Computed values

tetragonal (P42/nmc) HfO2 with Al on 6.25% of the cation sites and compensating vacancies on 1.56% of the O sites, clamped to the polar phase's (001) plane at +2% biaxial strain, in its own lowest orientation, one quasi-random Hf30Al2O63 cell
functional: GGA-PBEsol
remark: not checked against measurements; the tetragonal cell is distorted, and is tetragonal only on average
pseudocubic short-axis length: 4.997 Å
intermediate pseudocubic lattice constant: 5.098 Å
longest pseudocubic lattice parameter: 5.323 Å

Hf₀.₅Zr₀.₅O₂ in the monoclinic P21/c phase with cation-site fractions of 6.25% Ga and 6.25% Sc and a compensating O-site vacancy fraction of 3.12%, unstressed, disorder represented by a single Hf₁₄Zr₁₄Ga₂Sc₂O₆₂ quasirandom cell
functional: LDA
remark: not checked against measurements
pseudocubic short-axis length: 5.050 Å
intermediate pseudocubic lattice constant: 5.133 Å
longest pseudocubic lattice parameter: 5.212 Å